{"compound": "AgCuMg2", "space_group": "P4/mmm, #123", "method": "r²SCAN", "ωp [eV]": 8.21, "root-mean-square Fermi velocity [×10⁵ m/s]": 12.6, "product of resistivity and mean free path [×10⁻¹⁶ Ω m²]": 9.43, "minimum plasma frequency [eV]": 8.20, "plasma frequency along the direction where it is highest [eV]": 8.21, "ρλ product along the best axis [×10⁻¹⁶ Ω m²]": 9.34}
{"compound": "Ga2Zr", "space_group": "Cmmm, #65", "method": "r²SCAN", "ωp [eV]": 4.16, "root-mean-square Fermi velocity [×10⁵ m/s]": 6.25, "product of resistivity and mean free path [×10⁻¹⁶ Ω m²]": 18.6, "minimum plasma frequency [eV]": 3.45, "plasma frequency along the direction where it is highest [eV]": 4.53, "ρλ product along the best axis [×10⁻¹⁶ Ω m²]": 14.5}
{"compound": "Mn2FeNiN", "space_group": "P4/mmm", "method": "r²SCAN", "ωp [eV]": 3.47, "root-mean-square Fermi velocity [×10⁵ m/s]": 3.95, "product of resistivity and mean free path [×10⁻¹⁶ Ω m²]": 17.3, "minimum plasma frequency [eV]": 3.31, "plasma frequency along the direction where it is highest [eV]": 3.54, "ρλ product along the best axis [×10⁻¹⁶ Ω m²]": 16.9}
{"compound": "Cl8Mn2Na3", "space_group": "C2/m, #12", "method": "r2SCAN+U+rVV10", "ωp [eV]": 0.83, "root-mean-square Fermi velocity [×10⁵ m/s]": 0.99, "product of resistivity and mean free path [×10⁻¹⁶ Ω m²]": 78.2, "minimum plasma frequency [eV]": 0.68, "plasma frequency along the direction where it is highest [eV]": 0.98, "ρλ product along the best axis [×10⁻¹⁶ Ω m²]": 61.4}
{"compound": "BaCr2S3", "space_group": "Cmcm, #63", "method": "r²SCAN", "ωp [eV]": 0.64, "root-mean-square Fermi velocity [×10⁵ m/s]": 1.38, "product of resistivity and mean free path [×10⁻¹⁶ Ω m²]": 186, "minimum plasma frequency [eV]": 0.49, "plasma frequency along the direction where it is highest [eV]": 0.82, "ρλ product along the best axis [×10⁻¹⁶ Ω m²]": 114}
{"compound": "Ga9Ir4Sc11", "space_group": "Cmmm, #65", "method": "r²SCAN", "ωp [eV]": 2.69, "root-mean-square Fermi velocity [×10⁵ m/s]": 3.36, "product of resistivity and mean free path [×10⁻¹⁶ Ω m²]": 27.2, "minimum plasma frequency [eV]": 1.62, "plasma frequency along the direction where it is highest [eV]": 3.77, "ρλ product along the best axis [×10⁻¹⁶ Ω m²]": 16.1}
{"compound": "ScAu2Zn", "space_group": "P4/mmm", "method": "r²SCAN", "ωp [eV]": 6.06, "root-mean-square Fermi velocity [×10⁵ m/s]": 7.77, "product of resistivity and mean free path [×10⁻¹⁶ Ω m²]": 11.1, "minimum plasma frequency [eV]": 5.28, "plasma frequency along the direction where it is highest [eV]": 6.41, "ρλ product along the best axis [×10⁻¹⁶ Ω m²]": 10.5}
{"compound": "Al3CuPt2Zr3", "space_group": "P-62m, #189", "method": "r²SCAN", "ωp [eV]": 2.36, "root-mean-square Fermi velocity [×10⁵ m/s]": 2.74, "product of resistivity and mean free path [×10⁻¹⁶ Ω m²]": 28.2, "minimum plasma frequency [eV]": 1.36, "plasma frequency along the direction where it is highest [eV]": 3.61, "ρλ product along the best axis [×10⁻¹⁶ Ω m²]": 13.2}
{"compound": "La2Mg3Zn2", "space_group": "C2/m", "method": "r²SCAN", "ωp [eV]": 2.96, "root-mean-square Fermi velocity [×10⁵ m/s]": 3.94, "product of resistivity and mean free path [×10⁻¹⁶ Ω m²]": 24.1, "minimum plasma frequency [eV]": 2.73, "plasma frequency along the direction where it is highest [eV]": 3.32, "ρλ product along the best axis [×10⁻¹⁶ Ω m²]": 20.0}
{"compound": "CHfTiZn", "space_group": "R3m, #160", "method": "r²SCAN", "ωp [eV]": 3.77, "root-mean-square Fermi velocity [×10⁵ m/s]": 3.90, "product of resistivity and mean free path [×10⁻¹⁶ Ω m²]": 15.2, "minimum plasma frequency [eV]": 3.05, "plasma frequency along the direction where it is highest [eV]": 4.08, "ρλ product along the best axis [×10⁻¹⁶ Ω m²]": 12.9}
{"compound": "Ga2Nd", "space_group": "P6/mmm, #191", "method": "r²SCAN", "ωp [eV]": 4.51, "root-mean-square Fermi velocity [×10⁵ m/s]": 6.57, "product of resistivity and mean free path [×10⁻¹⁶ Ω m²]": 16.5, "minimum plasma frequency [eV]": 4.03, "plasma frequency along the direction where it is highest [eV]": 4.74, "ρλ product along the best axis [×10⁻¹⁶ Ω m²]": 15.4}
{"compound": "BaBi2Pd4", "space_group": "I4/mcm, #140", "method": "r²SCAN", "ωp [eV]": 4.19, "root-mean-square Fermi velocity [×10⁵ m/s]": 5.24, "product of resistivity and mean free path [×10⁻¹⁶ Ω m²]": 15.6, "minimum plasma frequency [eV]": 3.69, "plasma frequency along the direction where it is highest [eV]": 5.05, "ρλ product along the best axis [×10⁻¹⁶ Ω m²]": 10.3}
{"compound": "In3Ga2Bi4", "space_group": "C2/m", "method": "r2SCAN+rVV10", "ωp [eV]": 4.89, "root-mean-square Fermi velocity [×10⁵ m/s]": 7.87, "product of resistivity and mean free path [×10⁻¹⁶ Ω m²]": 17.7, "minimum plasma frequency [eV]": 4.10, "plasma frequency along the direction where it is highest [eV]": 5.45, "ρλ product along the best axis [×10⁻¹⁶ Ω m²]": 14.3}
{"compound": "Ag2AuBr8Pb", "space_group": "P2/m, #10", "method": "r2SCAN+rVV10", "ωp [eV]": 1.20, "root-mean-square Fermi velocity [×10⁵ m/s]": 1.98, "product of resistivity and mean free path [×10⁻¹⁶ Ω m²]": 78.1, "minimum plasma frequency [eV]": 0.75, "plasma frequency along the direction where it is highest [eV]": 1.53, "ρλ product along the best axis [×10⁻¹⁶ Ω m²]": 58.9}
{"compound": "Tm5S7", "space_group": "C2/m", "method": "r²SCAN", "ωp [eV]": 2.27, "root-mean-square Fermi velocity [×10⁵ m/s]": 6.31, "product of resistivity and mean free path [×10⁻¹⁶ Ω m²]": 61.7, "minimum plasma frequency [eV]": 0.97, "plasma frequency along the direction where it is highest [eV]": 3.44, "ρλ product along the best axis [×10⁻¹⁶ Ω m²]": 27.6}
{"compound": "Cu4F8K", "space_group": "C2/m, #12", "method": "r2SCAN+U", "ωp [eV]": 0.40, "root-mean-square Fermi velocity [×10⁵ m/s]": 0.26, "product of resistivity and mean free path [×10⁻¹⁶ Ω m²]": 108, "minimum plasma frequency [eV]": 0.11, "plasma frequency along the direction where it is highest [eV]": 0.67, "ρλ product along the best axis [×10⁻¹⁶ Ω m²]": 42.8}